At the HISS level, the (1 0 0) facet of tetragonal FeMnCaSi2 in I-4m2, tetragonal (d_slab = 7.7 Å) shows a work function φ of 3.79 eV.
According to r2SCAN+rVV10, orthorhombic Ni3CoFe2 in Cmmm, orthorhombic has a formation energy of -0.11 eV atom⁻¹.
According to OFR2, a titanium-on-niobium substitution (Ti(Nb)) (site 1 of 2) in orthorhombic VNb2ZrN4 in Pmm2, orthorhombic (sublattice concentration 1/8) has a density of states N(E) averaged over approximately E_F ± 0.4 eV of 0.420 states/eV per atom.
At the r2SCAN level, the (0 0 1) facet of monoclinic ScNaGe2O6 in C2/c, monoclinic (d_slab = 10.7 Å) shows an electron affinity (EA) of 3.88 eV.
At the PBEsol+DMFT level, trigonal Fe8Mo3Nb in P3m1, trigonal shows a largest lasting magnetic moment of any d shell in the paramagnetic regime of 0.567 μB and a maximum instantaneous local moment of a d shell of 1.883 μB.
According to r2SCAN+rVV10+SOC, a phosphorus-on-antimony substitution (P(Sb)) in cubic MgBa2SbO6 in Fm-3m, cubic (sublattice concentration 1/4) (remark: doubtful: the average over energy may be far from the value at the Fermi level itself, and can even change the other way) has a density of states N(E) averaged over approximately E_F ± 0.4 eV of 0.549 states/eV per atom.
According to r2SCAN, I substituting for Te (next to 4 Cd) in MgCd3Te4 in Pmm2 (6.25% I) has a cell parameter a of 4.664 Å, a b lattice parameter of 9.266 Å, a lattice constant c of 6.566 Å, an avg. dopant–NN distance (4 neighbors) of 3.087 Å and a volume change per atom of 1.691 %.
According to r2SCAN+rVV10+SOC, the (11-20) facet of rhombohedral ScCsS2 in R3m, rhombohedral (d_slab = 9.6 Å) has a theoretical bandgap of 2.05 eV.
At the r2SCAN level, a neutral magnesium antisite on the rhodium site (Mg(Rh)) in rhombohedral RhMg2Sr in R3m, rhombohedral (32-atom supercell) shows a density of states N(E) averaged over approximately E_F ± 0.4 eV of 0.532 states/eV per atom.
At the HSE06 level, a sheet of Sn2S3Te (remark: doubtful) shows an E_vac − E_VBM of 6.06 eV.
At the HSE06 level, a neutral cadmium-site vacancy (V(Cd)) in tetragonal CdSiAs2 (cadmium silicon arsenide) in P-4m2, tetragonal (32-atom supercell) shows a density of states N(E) averaged over approximately E_F ± 0.4 eV of 0.214 states/eV per atom.
According to PBEsol, monoclinic CoZrScGe2 in C2/m, monoclinic has a density of states N(E) averaged over approximately E_F ± 0.4 eV of 0.619 states/eV per atom, a shear modulus (VRH average) of 82.14 GPa, an E_Hill of 206.0 GPa and a ν_H of 0.254.
At the HSE06 level, the (0 0 1) facet of monoclinic PtCaGe in P21/c, monoclinic (d_slab = 3.5 Å) shows a density of states N(E) averaged over approximately E_F ± 0.2 eV of 0.243 states/eV per atom.
At the HSEsol+SOC level, the (1 0 0) facet of orthorhombic Cu2GeSSe2 in Cmc21, orthorhombic (d_slab = 17.3 Å) shows an E_vac − E_VBM of 5.48 eV.
According to GW (G0W0 from r2SCAN), a 2D sheet of trigonal RhTeBr in P3m1, trigonal (1L nanosheet) has a theoretical direct gap E_g,dir of 2.849 eV.
According to AM05, Sb substituting for Te in Pd7SnP2Te2 in I4/mmm (1 in 4) (remark: doubtful: the average over energy may be far from the value at the Fermi level itself, and can even change the other way) has a density of states N(E) averaged over approximately E_F ± 0.4 eV of 0.397 states/eV per atom.